DFT results

Within DFT-HSE06, La on Hf's site next to La on Hf's site in HfO2 in Pca21 (charge -1, spin 1/2, about C1 symmetry, nucleus: O with 3 Hf at 2.07 to 2.14 Å, 2.68 Å from the atom with the most spin) (remark: this charge is never the stable one; the defect's images may have set the spin's place; the electron may be partly the host's own) is found to have a principal component of A(¹⁷O) with the smallest absolute value of 0.23 MHz, a ¹⁷O principal hyperfine coupling constant (middle by magnitude) of 0.40 MHz, a ¹⁷O A-tensor eigenvalue of largest magnitude of -17.0 MHz and a core spin-polarisation contribution to A_iso(¹⁷O) of 4.76 MHz.
Within DFT-HSE06, C on the O site in A-type lanthanum oxide (charge 0, spin 1, on the O site with 6 La at a mean 2.73 Å, about C2h symmetry, nucleus: O with 4 La at 2.37 to 2.43 Å, 3.14 Å from the atom with the most spin, mean of 4 alike) is found to have a principal component of A(¹⁷O) with the smallest absolute value of -0.41 MHz, a ¹⁷O principal hyperfine coupling constant (middle by magnitude) of -0.84 MHz, a ¹⁷O A-tensor eigenvalue of largest magnitude of -5.23 MHz and a core spin-polarisation contribution to A_iso(¹⁷O) of 1.23 MHz.
gadolinium and fluorine co-doped monoclinic HfO2 (P21/c) with cation-site and anion-site dopant fractions of 12.5% and 6.25% respectively (fully relaxed Hf28Gd4O60F4 supercell, one special quasi-random structure) was studied in r2SCAN+rVV10, where its effective coordination number (ECN) of F equals 2.8 and its d_mean(F), bond length equals 2.209 angstrom.
Within RPBE on r2SCAN geometries, one impact of a neutral 35 eV Ar atom on amorphous SiO2 (1.4 free OH nm⁻²) (impacting along the normal, in-plane distances 0.34 Å from O (0.6 Å below the top) and 1.46 Å from Si (1.2 Å below the top), at 0 K, when the force on the projectile peaks) (remark: not checked against measurements; one trajectory, not a mean; a learned potential made the glass) is found to have a potential energy with respect to the substrate at rest and the projectile at infinite separation of 11.92 eV.
Within PBE0-D3(BJ)/SMD//B3LYP-D4, the aqueous oxidation of the Si-Si bond of SiH2(NH2)-SiH3 (a cluster model of silicon-rich nitride) by peracetic acid (3 additional explicit water molecules, 1 M etchant, stepwise oxidation) (remark: this method missed its lab check; no saddle was found, so a constrained structure stands in for it) is found to have a first transition-state free energy referenced to the reactants at infinite separation (silicon–oxygen bond formation, 25 °C) of 22.3 kJ/mol.
The Si self-interstitial in 3C-silicon carbide in No. 216 (3C polytype, charge +3, spin 1/2, about C3v symmetry, nucleus: Si with 4 C at 1.82 to 1.83 Å and 6 Si at 2.38 to 2.40 Å, part of the defect and with the most spin) was studied in PBEsol on HSE06 geometries (remark: the cell is far too small for this state), where its site spin magnetisation (Voronoi-cell integration) equals 0.025 electrons.
The reaction I(g) → I(surface) on rearranged form of bare C54-TiSi2(001), after adsorbing 5.1 I per nm² (1.57 nm² supercell) was studied in r2SCAN+rVV10 (remark: not checked against measurements; a rebuilt layer, which a real surface needn't reach), where its mean differential reaction energy over the range from zero to this coverage equals -3.14 eV.
Within r2SCAN+rVV10//rev-vdW-DF2, the reaction Al(C2H5)(Cp)* → Al(C2H5)* + (Cp)* on Al-terminated Ni2Al3(10-11) (remark: this method puts whole depositions too far uphill; an adsorbate's ring lies on the surface, and has nearly left its metal) is found to have a ΔE_rxn (species adsorbed separately) of -0.59 eV.
Within DFT-r2SCAN, C on Al's site next to Y on Al's site in alpha-Al2O3 in R-3c (in its lowest form at each charge) (remark: not checked against measurements) is found to have a (-1/0) defect level above the top of the valence band of 4.11 eV, a ∂(ε(0/-1) − E_VBM)/∂P of 11 meV/GPa and a shift per unit pressure of the (0/-1) trap depth measured from the conduction band edge, EC − ET of 39 meV/GPa.
The band of the Si-H stretch of SiH bonded to three Si (one mode per cell) at the reacting site after the step N-H* + Hf(NEtMe)4 → N-Hf(NEtMe)3* + HNEtMe on Si(100)-(2×1) surface made up of H–Si–Si–NH2 dimers with all NH2 groups on one side of the row (1.2 nm² surface cell) was studied in r2SCAN+rVV10 (remark: not checked against measurements; the product may have lower forms), where its absolute IR intensity A per cell (E-field perpendicular to the surface) equals 7.4 km/mol.
F on O's site next to W on Hf's site in HfZrO4 in Pc (polar orthorhombic phase, Hf and Zr in alternate (001) planes, charge +1, spin 1, on the O site with 2 Hf and 1 Zr at a mean 2.11 Å, about C1 symmetry, nucleus: Hf with 7 O at 2.03 to 2.24 Å, 3.42 Å from the atom with the most spin) was studied in DFT-HSE06 (remark: hardly checked against measurements for such a metal; the isotropic part lacks core polarization), where its isotropic component of the ¹⁷⁷Hf hyperfine tensor equals 9.25 MHz and its dipolar ¹⁷⁷Hf hyperfine coupling constant T (A∥ = a_iso + 2T) equals 0.44 MHz.
An O atom (bonded to 2 In and 1 Ga; 2.31 Å from the defect) at an O vacancy with one H 3.5 Å away (charge -1; as H on metal; the missing O was bonded to 1 In and 2 Ga; the metals nearest to the vacant site are In at 1.5 Å, Ga at 1.7 Å, In at 2.6 Å, Ga at 2.9 Å and Ga at 3.2 Å) in amorphous 1:2:1 indium-gallium-zinc oxide was studied in LAK on r2SCAN geometries (remark: such values missed their lab check; a learned potential made the glass; metals trap two of the electrons, and in HSE06 such forms are almost never as stable as charge +1), where its electric quadrupole coupling constant C_Q of the O-17 nucleus equals 3.23 MHz.
SnS-type PbSnSe2 monolayer with upper Sn–Se and lower Pb–Se sublayers, uncharged 180° domain wall (starting geometry with the wall between two rows, 2 walls in 6 unit cells) was studied in r2SCAN+rVV10 (remark: not checked against measurements; the wall may be at a saddle, and functionals differ widely), where its wall line energy γDW (negative values indicate a preference for stripes) equals 13.81 meV/Å and its ratio of the peak polar displacement between domain walls to that of the monodomain layer equals 0.70.
vanadium trialuminide in No. 139 (D022 structure, [001] tensile loading, all other stress components relaxed to zero) was studied in DFT-r2SCAN (remark: run without spin, though a magnetic state lies lower at the highest stress; past the first instability in r2SCAN), where its [100] lateral strain at a longitudinal tensile strain of 32.5% equals -1.8 %.
Within DFT-r2SCAN, Ge diffusion via vacancies in titanium monosilicide in No. 62 (on the Si site, paired with a V_Si, axes b < c < a) (remark: not checked against measurements) is found to have a vacancy–solute binding energy, positive for attraction of 0.26 eV.
Within ωB97M-V//ωB97X-D3(BJ), the gas-phase dissociative electron attachment e⁻ + MnCp(CO)(OH2) → MnCp(OH2)⁻ (as loosely held pieces) + CO (remark: not checked against measurements; a ground state's spin is unsure) is found to have a minimum energy thermochemically required for the reaction at 0 K of -0.14 eV.
germanium-silicon bond oxidation by an aqueous etchant of H2O2 plus HF in the Ge(SiH3)3-SiH3 cluster used to model SiGe (cluster + 3 explicit waters, 1 mol dm⁻³ etchant as a preassociated complex, competing non-lowest path, single-step oxidation) was studied in PBE0-D3(BJ)/SMD//B3LYP-D4 (remark: this method missed its lab check; ωB97M-V's barriers for Ge and SiGe are far above those from measured etch rates), where its ΔG‡ at 25 °C (maximum rise in G from the reactants or any prior minimum) equals 110.2 kJ/mol.
Within r2SCAN+rVV10, the band of the C-C stretch of CH bonded to two C and Mo (mixed with the bend of CH bonded to two C and Mo; the highest in wavenumber of 3 such; one mode per cell) at the reacting site after the step C5H5* → C5H4* + H* (earlier: Cp is adsorbed alone) on Mo(110) with no preadsorbed species (1.1 nm² surface cell) (remark: not checked against measurements; the product may have lower forms) is found to have an absolute IR intensity A per cell (E-field perpendicular to the surface) of 0.0 km/mol.
Pd at the symmetric [1-100] tilt grain boundary with (11-21) boundary plane in hcp Ru (Ru substitutional site, 1.9 Å off the boundary plane, 1 solute/0.84 nm²) was studied in DFT-r2SCAN (remark: this method missed its lab check), where its E_seg relative to a substitutional site in bulk Ru (negative if bound) equals -0.15 eV.
Within DFT-r2SCAN, oxygen interstitial (O_i) in a-In-Ga-Zn-O with In:Ga:Zn = 5:1:6 (at a site where it rests at charge 0 as a peroxide ion, with O bonded to In at 2.17 Å, Zn at 2.21 Å, In at 2.55 Å, and O bonded to In at 2.13 Å, In at 2.38 Å, In at 2.41 Å) (remark: a learned potential made the glass; not checked against measurements, and a related check on crystals missed; one site in one model) is found to have a (-2/0) defect level above the top of the valence band of 0.29 eV.
Within r2SCAN on HSE06 geometries, P on Si's site next to Ti on Si's site in β-Si3N4 in P63/m (charge -2, spin 1/2, about C1 symmetry, nucleus: Ti with 4 N at 1.93 to 1.99 Å, part of the defect and with the most spin) (remark: transition-metal guests' couplings missed their lab check; the orbital term is left out, and may be large; in a test radical the isotropic part was over 25% off the all-electron value) is found to have a ⁴⁷Ti anisotropic hyperfine coupling b (A∥ = a + 2b) of -13.3 MHz.
Within r2SCAN ΔSCF on r2SCAN+rVV10 geometries, a C atom (bonded to N and 3 C) of intact adsorbed tBuNH2 on bare NiSi (010) substrate (Pnma axes, b < a, c) (θ = 0.89 nm⁻²) (remark: not checked against measurements; the thin slab distorts; the surface is metastable, as it has a lower form) is found to have an initial-state part of the C 1s shift (relative to C bonded to N and 3 C in gaseous tBuNH2, after adding the adsorbate-free surface's work function) of 2.22 eV.
Within r2SCAN ΔSCF on r2SCAN+rVV10 geometries, an O atom (bonded to Mo) of intact adsorbed MoO2Cl2 on bare (111)-oriented palladium surface (θ = 0.95 nm⁻²) (remark: its lab check passed, but had no case like this; at best metastable, as a reacted form is lower) is found to have a BE(O 1s) relative to the Fermi edge with single-line experimental calibration of 529.32 eV.
Cd diffusion via vacancies in rhodium aluminide in No. 221 (Al-substitutional, in a pair with V_Al, rich limits at Δμi = 0 or zero vacancy formation energy, whichever is reached first, without other compounds) was studied in RPBE on r2SCAN geometries (remark: the same calculation in r2SCAN missed its lab check; diffusion in real samples may be far faster), where its Ea for diffusion, equilibrium cv, Rh-rich equals 1.96 eV and its Ea for diffusion, equilibrium cv, Al-rich equals 3.55 eV.